Simulation summary

We ran HISS on H_i in low-density a-InGaZnO4 (ρ = 5.24 g/cm³) (168-atom model no. 8) (remark: a learned potential made the glass; the activation energy is too high, to judge by measurements) and found that its long-range migration barrier from the deepest site (charge +1) is 1.85 eV.

When the oxidation of the Ge–Si bond in SiGe (modeled by the cluster GeH2(SiH3)-SiH3) by H2O2 combined with HCl in aqueous solution (3 extra explicit H2O, preassociated etchant at 1 mol/L, concerted oxidation) is calculated with PBE0-D3(BJ)/SMD//B3LYP-D4 (remark: this method missed its lab check; ωB97M-V's barriers for Ge and SiGe are far above those from measured etch rates), the Gibbs energy barrier at 25 °C (largest rise from the reactants or any minimum reached first) is 123.4 kJ/mol and the log10 of the Eyring rate per bond in s⁻¹ (25 °C, 1 mol/L of preassociated etchant) is -8.8.

When the reaction Hf-O + H2 → Hf-H + H-O of one molecule with one Hf-O bond in HfO2 with an amorphous structure (for one 2.2 Å Hf–O linkage taken as typical, its attacked Hf starting with 8 bonds to O and its outgoing O with 3 to Hf at 103° and 144° to the linkage, once the molecule has reacted) is calculated with r²SCAN+rVV10 (remark: a learned potential made the glass; other bonds change too; the attacked bond doesn't fully break), the distance from the attacked Hf to the leaving O is 2.43 Å, the distance from the attacked Hf to the molecule's attacking H is 1.94 Å, the distance from the molecule's attacking H to the transferred H is 3.22 Å and the distance from the leaving O to the transferred H is 0.97 Å.

We ran scalar-relativistic r²SCAN on an isolated neutral K–Zr atom pair (lowest unrestricted SCF solution located) and found that its expectation value of S² (0.25 Å apart) is 8.75, its expectation value of S² (0.3 Å apart) is 4.02, its expectation value of S² (0.35 Å apart) is 3.75, its expectation value of S² (0.4 Å apart) is 0.78, its expectation value of S² (0.45 Å apart) is 0.78 and its expectation value of S² (0.5 Å apart) is 0.78.

We ran ωB97M-V//r²SCAN+rVV10 on the reaction O-[C5H15N2Si]* + Ru(EtCp)2 → O-Ru(EtCp)* + [C5H15N2Si]EtCp (Ru(EtCp)2 = bis(ethylcyclopentadienyl)ruthenium) at a full inhibitor layer of tris(dimethylamino)(methyl)silane (bound by SiMe(NMe2)3 + H* → SiC5H15N2* + C2H7N; 0.7 per nm²) on methylated amorphous SiO2 with 2.8 × 10¹⁴ Si-CH3/cm² and 1.4 × 10¹⁴ OH/cm² (SiOCH model) (1.45 nm² surface unit cell) (remark: not checked against measurements; from a constrained structure, not a true saddle; one patch of a glass that a learned potential made; the slab may have a lower form) and found that its transition-state energy (relative to the separated reactants) is 3.61 eV and its activation barrier (from the adsorbed state) is 4.43 eV.

We ran r²SCAN on HSE06 geometries on a silicon-on-nitrogen antisite adjacent to a vacant nitrogen site in beta-silicon nitride (charge -3, spin 1/2, on the N site with 3 Si at a mean 1.74 Å and the N site with 3 Si at a mean 1.74 Å, about C1 symmetry, nucleus: Si with 3 N at 1.74 to 1.79 Å and 1 Si at 2.20 Å, 4.74 Å from the atom with the most spin) (remark: the isotropic part lacks core polarization) and found that its isotropic ²⁹Si hyperfine coupling a is -118 MHz and its axial ²⁹Si hyperfine coupling b (A∥ = a + 2b) is -5.03 MHz.

When the aqueous cleavage of the Ge-Ge bond of GeF3-GeH3 (a cluster model of germanium) by HF (3 further explicit waters, etchant at 1 mol/L, an alternative to the lowest path found, associative path) is calculated with ωB97M-V/C-PCM//B3LYP-D4 (remark: this method missed its lab check; ωB97M-V's barriers for Ge and SiGe are far above those from measured etch rates), the Gibbs energy barrier at 25 °C (largest rise from the reactants or any minimum reached first) is 192.4 kJ/mol.

When the gas-phase reaction BEtCl2 → BHCl2 + C2H4 is calculated with ωB97M(2)//PBE0-D3(BJ) (remark: not checked against measurements), the reaction enthalpy at 298 K is 146.5 kJ/mol.

We ran DFT-r2SCAN on a Ga atom (bonded to 4 O; 3.74 Å from the defect) at an O vacancy (charge +2; the missing O was bonded to 1 In and 3 Zn; nearest metals Zn at 2.2 Å, In at 2.3 Å, Zn at 2.5 Å, Zn at 2.5 Å and Zn at 3.4 Å) in non-crystalline In–Ga–Zn oxide with [In]:[Ga]:[Zn] = 3:1:2 (remark: such values missed their lab check; a learned potential made the glass) and found that its quadrupole coupling C_Q of ⁷¹Ga is 16.5 MHz and its field-gradient asymmetry η is 0.77.

We ran DFT-r2SCAN on m-phase Hf0.5Zr0.5O2 with P21/c symmetry (epitaxially strained to the (111) plane of the polar phase at 0% biaxial strain, in its own lowest-energy orientation, single Hf16Zr16O64 SQS) (remark: not checked against measurements; the monoclinic phase is strongly distorted) and found that its shortest edge of the pseudocubic cell is 5.085 Å, its middle edge of the pseudocubic cell is 5.191 Å and its longest edge of the pseudocubic cell is 5.419 Å.

When single Na atom on free-standing monolayer 1H-TaS2 with a single Ta vacancy (relaxed adsorption geometry) is calculated with rev-vdW-DF2 (remark: the same calculation in r2SCAN+rVV10 missed its lab check), the distance from the sheet's mid-plane is 3.50 Å.

We ran ωB97M-V//PBE0-D3(BJ) on the gas-phase reaction Ti(NEtMe)4 + HF → TiF(NEtMe)3 + HNEtMe (remark: not checked against measurements; the reactants first form a complex; the barrier from the reactants' complex may be much higher) and found that its activation enthalpy at 298 K (one step, from separated reactants) is -39.8 kJ/mol, its Gibbs energy of activation at 298 K and 1 bar (one step, from separated reactants) is 11 kJ/mol, its Gibbs energy of activation at 500 K and 1 bar (one step, from separated reactants) is 45 kJ/mol and its Gibbs energy of activation at 700 K and 1 bar (one step, from separated reactants) is 79 kJ/mol.